First-principles data

IrHgIn3 in Pm-3m | r2SCAN meta-GGA | calculated band gap 0.00 eV
Zr5Ir6Zn in Immm | r2SCAN meta-GGA | mean Bader charge (Zr) 1.73 e | mean Bader charge (Ir) -1.50 e | mean Bader charge (Zn) 0.38 e
C7H6N2O2S in Pna21 | r²SCAN+rVV10 | electrons per atom (filled shells, N 2p) 2.9 | band centre from the valence band top (filled shells, N 2p) -7.10 eV | electrons per atom (filled shells, S 3p) 4.4 | band centre from the valence band top (filled shells, S 3p) -1.24 eV
CoTi2Te4 in C2/m | r2SCAN meta-GGA | field gradient Vzz (Co) -1.73 ×10²¹ V/m² | field gradient's asymmetry (Co) 0.45 | quadrupole coupling size (Co) 17.6 MHz | highest NQR line (Co) 3.68 MHz | field gradient Vzz (Ti) -1.80 ×10²¹ V/m² | field gradient's asymmetry (Ti) 0.02
Ta3Mo in P21/m | r2SCAN meta-GGA | elastic constant (C46) 8.8 GPa
Y4Pt3Si in Pmm2 | r2SCAN meta-GGA | interband ε2 (3 eV) 12 | interband ε2 (5 eV) 8.1
Hf2ON2 in P21/m | r2SCAN meta-GGA | gap slope with pressure -18.5 meV/GPa | calculated gap slope with log volume 3.19 eV | calculated least direct gap slope with log volume 3.81 eV | hydrostatic bulk modulus 173 GPa
Sr2SnS4 in P21/m | r²SCAN+rVV10 | mean electron mass 0.55 electron masses
C2H5Li2NO6S in Pna21 | r²SCAN+rVV10 | shear modulus 16.3 GPa | Young's modulus 42.5 GPa | Poisson ratio 0.31 | density 2.03 g/cm³ | hydrostatic bulk modulus 36.5 GPa | universal anisotropy index 0.37
CsPb3Br7 in C2/m | r²SCAN+rVV10 | elastic constant (C46) 4.0 GPa
RbIn2NpCl6 in R3 | r²SCAN+rVV10 | energy above hull 87 meV/atom | cohesive energy 3.70 eV/atom | density 3.92 g/cm³ | formation energy with spin-orbit coupling -1.785 eV/atom
C14H12ClNO2 in P-1 | r²SCAN+rVV10 | hole mass (at 7° from [11−1]) 4.1 m_e | hole mass (at 25° from [111]) 10 m_e
GePS in Pnna | r²SCAN+rVV10 | mean electron mass 0.94 electron masses
MgNiGe2O6 in C2/c | r²SCAN+U | mean electron mass 0.37 electron masses
LaIr4In6 in I-42m | r2SCAN meta-GGA (remark: metallic, and in good metals electrons carry most of the heat) | bulk over shear modulus 3.26 | longitudinal sound speed 3.94 km/s | transverse sound speed 1.84 km/s | mean sound speed 2.07 km/s | Debye temperature 220 K | minimum lattice thermal conductivity 0.54 W/(m K)
La2AlSn8 in P4/mmm | r2SCAN meta-GGA | unscreened plasma energy of free electrons 5.69 eV | least unscreened plasma energy over polarisations 4.56 eV | lowest plasmon 13.39 eV | plasmonic quality −ε1/ε2 at 633 nm 0.88 | sunlight absorbed by an opaque piece 23 % | daylight through a 10 nm film 19 %